formula; space group; case; functional; remark; result
Rb3Tl3CrCl8; C2/m; -; r2SCAN+SOC; -; Cr orbital moment for magnetization along the c axis -0.009 μ_B
ZnS; P3m1; p-type carriers; r2SCAN+SOC; -; Seebeck coefficient at 900 K and a carrier concentration of 1e+21 cm⁻³ 153 μV/K
CoPdAu; P4/nmm; -; r²SCAN; -; "zz component of the Co electric-field-gradient tensor in its principal axis system 0.89 ×10²¹ V/m²; absolute value of the nuclear quadrupole coupling constant of cobalt 9.05 MHz; highest NQR transition frequency for Co 1.94 MHz; zz component of the Au electric-field-gradient tensor in its principal axis system 0.82 ×10²¹ V/m²; electric field gradient asymmetry η at the gold nucleus 0.00"
Ti2CS; P63/mmc; -; r2SCAN+SOC; The undoped crystal's own electrons and holes change the coefficient by 10 μV/K or more up to 10²¹ per cm³ at 300 K, up to 10²¹ at 600 K and up to 10²¹ at 900 K, and the second set's often at heavier doping and lower temperature too. Those values hang on the overlap, and on giving electrons and holes the same relaxation time. r2SCAN can close a real gap; "intrinsic S at room temperature -21 μV/K; intrinsic S at 600 K -27 μV/K; intrinsic S at 900 K -27 μV/K"
Sr5Co3F19; Cc; -; HSE06; -; "maximum absolute local magnetic moment on Co (atomic-sphere integration) 3.20 μ_B; maximum absolute local magnetic moment on F (atomic-sphere integration) 0.15 μ_B"
Hf6AuAl2; P-62m; 197Au Mössbauer parameters; r²SCAN; -; "quadrupole splitting ΔE_Q of Au 4.68 mm/s; zz component of the Au electric-field-gradient tensor in its principal axis system 44.1 ×10²¹ V/m²; electric field gradient asymmetry η at the gold nucleus 0.00"
Cu(001)/LiTaO3(11−20); -; -; r2SCAN+rVV10; this method failed a lab check: a work of adhesion's change between two substrates; "work of interfacial separation per unit area 0.84 J/m2; adhesion energy W_ad (capped at twice the metal's surface energy) 0.84 J/m2; contact angle θ 126 degrees"
La5Au2Zn; I4/mcm; -; r²SCAN; -; "zz component of the Au electric-field-gradient tensor in its principal axis system 10.0 ×10²¹ V/m²; electric field gradient asymmetry η at the gold nucleus 0.73; absolute value of the nuclear quadrupole coupling constant of gold 133 MHz; highest NQR transition frequency for Au 72.0 MHz"
russellite Bi2WO6; -; W_i, at the chemical potential limit most favorable to the defect; r2SCAN with HSE06 band edges; -; E_form (E_F at midgap) -1.41 eV
Ag2Al2Te3Se; C2; -; r2SCAN+rVV10 and r2SCAN; -; effective mass of the hole polaron 0.46 mₑ
BaV(PO4)2; C2/m; -; r2SCAN+U; -; "square root of the a-axis mean-square displacement of P at 298 K 0.070 Å; rms vibrational amplitude of P in the b direction at 298 K 0.065 Å; root-mean-square displacement of phosphorus along the c axis at 298 K 0.071 Å; square root of the a-axis mean-square displacement of O at 298 K 0.099 Å; rms vibrational amplitude of O in the b direction at 298 K 0.100 Å; root-mean-square displacement of oxygen along the c axis at 298 K 0.095 Å"
2D heterostructure BiClTe/GaSe; -; -; r2SCAN+rVV10; -; interface dipole 0.019 eV